Simulation summary

crystal; symmetry; method; result
Ni₃CoCa₄O₄; #69; HSE06; magnetic moment 0.08 μ_B/atom
HgZnPd₂La; #22; r²SCAN; "mass per unit volume 9.824 g/cc; average nearest-neighbor distance 2.784 angstrom; average distance d_avg from Zn to the 8 nearest atoms 2.807 angstrom; average distance d_avg from Hg to the 8 nearest atoms 2.807 angstrom"